- (000-1) face of 4H-SiC with one H on each top C atom, after adsorbing 6.1 HF units per nm², cell area 0.98 nm²: r2SCAN+rVV10 (remark: a rebuilt layer, which a real surface needn't reach; from a provisional projection; on the hexagonally stacked one of this polytype's two terraces) mean ICOHP of the intact C–Si back bonds before modification, for surface C bonded to 1 H of the added atoms -7.24 eV, final-state average ICOHP of the unbroken back bonds to Si of surface C atoms having 1 added H neighbors -7.41 eV
- CoSi2(111) with Si–Co–Si trilayer termination and 16.4 N atoms nm⁻² adsorbed on the initially clean surface, cell area 1.10 nm²: r2SCAN+rVV10 (remark: a rebuilt layer, which a real surface needn't reach; from a provisional projection; r2SCAN+rVV10's magnetism here may be an artefact) mean ICOHP of the intact Co–Si back bonds before modification, for surface Co bonded to 1 N of the added atoms -1.84 eV, final-state average ICOHP of the unbroken back bonds to Si of surface Co atoms having 1 added N neighbors -2.34 eV
- initially clean NiSi(010) (Pnma setting, b the shortest axis) after adsorption of 14.2 N/nm², cell area 1.13 nm²: r2SCAN+rVV10 (remark: a rebuilt layer, which a real surface needn't reach; from a provisional projection; the starting surface has a lower form) mean ICOHP of the intact Ni–Si back bonds before modification, for surface Ni bonded to 1 N of the added atoms -1.92 eV, final-state average ICOHP of the unbroken back bonds to Si of surface Ni atoms having 1 added N neighbors -1.84 eV
- rearranged F,NH-containing a-Si3N4 surface after adsorption of 6.9 HF molecules per nm², cell area 1.16 nm²: r2SCAN+rVV10 (remark: a rebuilt layer, which a real surface needn't reach; from a provisional projection; one patch of a glass that a learned potential made) mean ICOHP of the intact N–Si back bonds before modification, for surface N bonded to 1 H of the added atoms -7.90 eV, final-state average ICOHP of the unbroken back bonds to Si of surface N atoms having 1 added H neighbors -8.52 eV